Simulation summary

Task: estimate the PBEsol + Boltzmann transport with a constant relaxation time result for MnP-type ZrTe (Pnma) (r2SCAN structure, axes b < c < a) (remark: the same calculation in r2SCAN missed its lab check on Hall coefficients for a constant mean free path).
Answer: normal Hall coefficient at 295 K (low field along a, negative for n-type conduction) -17.0 ×10⁻¹⁰ m³/C, ordinary Hall coefficient for B ∥ b and ωcτ ≪ 1 at 295 K (RH < 0 for electrons) 10.6 ×10⁻¹⁰ m³/C, ordinary Hall resistivity per unit field ρH/B at 295 K for weak B along c (negative for electron-like conduction) -14.8 ×10⁻¹⁰ m³/C and ordinary ⟨RH⟩ (295 K, B → 0, orientation average) -7.09 ×10⁻¹⁰ m³/C

Q: What does ωB97M-V//r2SCAN+rVV10 give for the reaction GaCl3(g) + H* → GaCl2* + HCl(g) (exchange with a surface group; the two bonds swap partners) at a surface Si atom on Si(111) surface covered with adsorbed hydrogen (1.15 nm² cell) (remark: not checked against measurements)?
A: The surface reaction barrier from the adsorbed reactant, E_act is 1.58 eV, the ETS relative to separated reactants is 1.04 eV, the reverse reaction barrier relative to the adsorbed product state is 1.11 eV and the effective energy barrier including the desorption step (largest climb from any state to any later state) is 1.58 eV.

Task: estimate the HSE06-D3(BJ)//r2SCAN+rVV10 result for the reaction O-H* + TaCl5 → O-TaCl4* + HCl at a full inhibitor layer of (dimethylamino)trimethylsilane (bound by SiMe3(NMe2) + H* → SiC3H9* + C2H7N; 0.7 per nm²) on methyl-functionalized amorphous SiO2 (model of SiOCH) with 2.8 Si-CH3/nm² and 1.4 OH/nm² (1.45 nm² cell) (remark: not checked against measurements; one patch of a glass that a learned potential made; the slab may have a lower form).
Answer: ETS relative to the separated reactants 1.46 eV, ETS − EIS, with the adsorbed state as initial state (IS) 2.19 eV, ETS(inhibited) − ETS(uninhibited), each at its best site 1.89 eV, reaction energy from the separated reactants to the adsorbed products -0.35 eV and reaction energy between isolated reactants and isolated products -0.06 eV

Q: What does r²SCAN give for H at an interstitial site in amorphous InGaZnO4 formed by cooling at 3 K/ps (charge +1, as a hydroxyl whose O is bonded to Zn at 1.93 Å, In at 2.11 Å, with the next O 1.69 Å from H) (remark: a learned potential made the glass; this method's wavenumbers just missed their lab check)?
A: The O-H stretching mode frequency (harmonic) is 3196 cm⁻¹, the O–H distance is 0.990 Å and the Bader charge of the hydrogen atom is 0.63 e.

Task: estimate the RPBE//rev-vdW-DF2 result for an adlayer of atomic Br on N-terminated ε-TaN(10-11) (1.12 nm² cell) (remark: not checked against measurements).
Answer: average formation energy per adsorbed species at 7.1 per square nanometre, relative to Br2 in the gas phase -1.82 eV and average formation energy per adsorbed species at 8.0 per square nanometre, relative to Br2 in the gas phase -1.55 eV

Q: What does r²SCAN give for a Ga atom (neighbours O at 1.84, 1.87 and 1.88 Å; nearest metal Zn at 2.80 Å; 2.07 Å from the defect) with the most spin in its sphere at an O vacancy (charge +1; the missing O was bonded to 2 Ga and 1 Zn; nearest metals Zn at 1.9 Å, Ga at 2.1 Å, Ga at 2.3 Å, Ga at 3.5 Å and Zn at 3.8 Å) in amorphous Ga-Zn oxide (Ga:Zn = 2:1) (remark: a learned potential made the glass; this form is never the stable one in HSE06)?
A: The local s spin magnetization inside the PAW sphere is 0.078 electrons, the p contribution to the atom's net spin in its projector augmented-wave (PAW) sphere is 0.102 electrons and the d contribution to the atomic spin moment inside the PAW sphere is 0.009 electrons.

Task: estimate the optB88-vdW//rev-vdW-DF2 result for scission of Rh(CH2CHCH2)(CO)2* into Rh(CH2CHCH)(CO)2* and H* on Si-terminated MnP-type RhSi(011) (cell axes ordered b < a < c) (remark: this method puts whole depositions too far uphill).
Answer: reaction energy for separately adsorbed reactants and products -0.02 eV

Task: estimate the GGA-PBEsol result for Mo on Ga's site in zinc-blende GaP (F-43m) (charge -1) (remark: from a small supercell, whose images affect the defect strongly).
Answer: molybdenum–phosphorus distance for the 4 closest phosphorus neighbors 2.31 Å and harmonic molybdenum–phosphorus stretch constant for the 4 closest phosphorus atoms 10.8 eV/Å²

Q: What does r2SCAN+rVV10 on rev-vdW-DF2 geometries give for an ordered monolayer of the carboxylic acid C13H10O2 (R-COOH → RCOO* + H*, R = biphenyl-4-yl, H* on a surface anion) on pristine (101) face of TiO2 in the anatase structure (remark: not checked against measurements; a small difference, which magnifies errors; at one density or more, protons moved, so the layer isn't quite the equation's product)?
A: The differential reaction energy per molecule from 2.58 to 3.45 molecules/nm² (negative = favorable) is -2.0 eV and the differential reaction energy per molecule from 3.45 to 5.17 molecules/nm² (negative = favorable) is -0.9 eV.

Q: What does B2GP-PLYP-D3(BJ)//ωB97X-D3(BJ) give for the gas-phase EI fragmentation Ir(OH) + e⁻ → [OH]⁺ + Ir + 2e⁻ (remark: not checked against measurements)?
A: The thermodynamic threshold energy at 0 K is 16.24 eV.

Task: estimate the optB88-vdW//r2SCAN+rVV10 result for MoO2Cl2 adsorbed on a full inhibitor layer of CF3COOH (bound by CF3COOH + NH2* → C2O2F3* + NH3; 3.4 per nm²), less one molecule per cell, on a-Si3N4 surface bearing 4.3 NH2 groups and 4.3 NH groups per nm² (1.16 nm² cell) (remark: not checked against measurements; one patch of a glass that a learned potential made; the slab has a lower form).
Answer: adsorption energy for molecular (undissociated) adsorption, negative if favorable -1.01 eV

Q: What does RPBE//rev-vdW-DF2 give for the dissociation of Mo(acac)2* into Mo(CH3C(O)CHC(CH2)O)(acac)* and H* on the Mo(321) surface (acac: acetylacetonate) (remark: this method puts whole depositions too far uphill)?
A: The reaction energy for separately adsorbed reactants and products is -0.78 eV.

Q: What does HSE06 on r2SCAN geometries give for an additional rhodium atom in the amorphous HfO2 matrix (charge 0, mean over cells' lowest sites) (remark: not checked against measurements; a learned potential made the glass; the glass settled further in some cells)?
A: The solution energy with a gas-phase Rh atom as reference is -2.35 eV.

Q: What does r²SCAN give for a single H trapped at an O vacancy in amorphous In–Ga–O with an In:Ga cation ratio of 1:1 (charge +1, with H bonded to Ga at 1.67 Å, In at 2.13 Å, and 2.69 Å from the nearest O) (remark: a learned potential made the glass; this method's wavenumbers just missed their lab check)?
A: The highest harmonic vibrational frequency of H is 1502 cm⁻¹ and the Bader charge of the hydrogen atom is -0.46 e.

Q: What does harmonic transition-state theory on RPBE//rev-vdW-DF2 give for the surface reaction CH3C(C)O* + O* ⟶ CH2C(C)O* + OH* on the Ru(10-15) slab?
A: The common logarithm of the rate constant of the forward reaction in s⁻¹ per site, at 200 °C and unit coverages is 0.1, the common logarithm of the rate constant of the forward reaction in s⁻¹ per site, at 300 °C and unit coverages is 2.3, the common logarithm of the rate constant of the forward reaction in s⁻¹ per site, at 400 °C and unit coverages is 3.8 and the log10 of the reverse reaction rate per site in s⁻¹ at unit coverages and 300 °C is 2.6.

Q: What does optB86b-vdW give for an antiparallel bilayer of HfSe2 on ZrSe2 in AbC AcB stacking (sites lettered from the bottom, anions in capitals, strained to a common lattice) (remark: not checked against measurements; sensitive to the choice of valence shells)?
A: The interlayer spacing d (between the facing atomic planes) is 3.087 Å.